DFT results

WC run on ScMnPt2 (P4/mmm), -3.6% biaxial strain in the (001) plane finished: energy difference ΔE with respect to the unstrained lattice = 34.17 meV atom⁻¹, average in-plane normal stress (+ tensile, − compressive) = -9.563 GPa
DFT (r2SCAN) run on Mg5ZrTa3 (C2/m), C2/m order with 43% unlike pairs finished: average volume per atom = 20.6 A^3/atom
hybrid DFT (HSE06) run on MnWP2 (P63/mmc) finished: magnetic moment per atom = 0.66 Bohr magnetons per atom
DFT (r2SCAN) run on VC (P-6m2) finished: polycrystalline longitudinal elastic wave velocity v_l = 9.454 km s⁻¹, polycrystalline transverse sound velocity = 5.351 km s⁻¹, Θ_D (elastic) = 842.8 K